First-principles data

amorphous InGaZnO4 (cooled at 270 K/ps), O atom (bonded to 1 In, 2 Ga and 1 Zn; 3.07 Å from the defect) at an O vacancy holding one H (charge +1; as H on metal; the missing O was bonded to 1 In, 1 Ga and 1 Zn; nearest metals Ga at 2.0 Å, In at 2.1 Å, Zn at 2.7 Å, In at 3.1 Å and Ga at 3.4 Å) by HSE06 on r2SCAN geometries (remark: such values missed their lab check; a learned potential made the glass) => ¹⁷O quadrupolar coupling constant C_Q -2.30 MHz
amorphous In-Ga-Zn oxide (In:Ga:Zn = 1:1:4), O atom (bonded to 1 Ga and 3 Zn; 3.52 Å from the defect) at interstitial H (charge +1; as a hydroxyl; nearest metals Zn at 2.5 Å, Zn at 2.5 Å, In at 2.6 Å, Zn at 2.7 Å and In at 2.7 Å) by LAK on r2SCAN geometries (remark: such values missed their lab check; a learned potential made the glass; includes a lasting rearrangement of the glass) => ¹⁷O quadrupolar coupling constant C_Q -3.72 MHz
amorphous GaZnO_x (Ga/Zn = 1/2), O atom (bonded to 1 Ga and 2 Zn; 3.03 Å from the defect) at interstitial H (charge -1; as H on metal; nearest metals Zn at 1.6 Å, Zn at 1.8 Å, Zn at 2.8 Å, Zn at 3.2 Å and Ga at 3.3 Å) by LAK on r2SCAN geometries (remark: such values missed their lab check; a learned potential made the glass; usually not the lowest form at this charge; includes a lasting rearrangement of the glass) => ¹⁷O quadrupolar coupling constant C_Q 5.01 MHz
amorphous In-Zn oxide (In:Zn = 5:1), O atom (bonded to 3 In and 1 Zn at 2.05 to 2.28 Å), defect-free, quenched sample 1 by HSE06 on r2SCAN geometries (remark: such values missed their lab check; a learned potential made the glass) => ¹⁷O quadrupolar coupling constant C_Q -3.17 MHz
amorphous In-Ga-Zn oxide (In:Ga:Zn = 5:1:3), O atom (bonded to 2 In, 1 Ga and 1 Zn at 1.87 to 2.51 Å), defect-free, quenched sample 3 by LAK on r2SCAN geometries (remark: such values missed their lab check; a learned potential made the glass) => ¹⁷O quadrupolar coupling constant C_Q -2.57 MHz
amorphous In-Ga-Zn oxide (In:Ga:Zn = 1:3:6), O atom (bonded to 2 Ga and 1 Zn; 2.66 Å from the defect) at an O vacancy (charge 0; the missing O was bonded to 2 Ga and 1 Zn; nearest metals Ga at 1.3 Å, Ga at 1.3 Å, Zn at 3.0 Å, Zn at 3.0 Å and Zn at 3.5 Å) by HSE06 on r2SCAN geometries (remark: such values missed their lab check; a learned potential made the glass; includes a lasting rearrangement of the glass) => ¹⁷O quadrupolar coupling constant C_Q 5.61 MHz
amorphous GaZnO_x (Ga/Zn = 2/1), O atom (bonded to 3 Ga at 1.85 to 1.89 Å), pristine, quenched model 2 by r2SCAN with semicore states (remark: such values missed their lab check; a learned potential made the glass) => ¹⁷O quadrupolar coupling constant C_Q 6.27 MHz
a-In–Ga–Zn–O with cation ratio In:Ga:Zn = 2:1:1, O atom (bonded to 1 In and 3 Zn; 3.52 Å from the defect) at an O vacancy holding two H (charge +2; as one H on metal and a hydroxyl; the missing O was bonded to 3 In and 1 Zn; nearest metals Zn at 1.8 Å, In at 2.1 Å, In at 2.4 Å, In at 2.4 Å and Ga at 3.8 Å) by r2SCAN (remark: such values missed their lab check; a learned potential made the glass) => ¹⁷O quadrupolar coupling constant C_Q 3.77 MHz, asymmetry ηQ of the quadrupole coupling tensor 0.55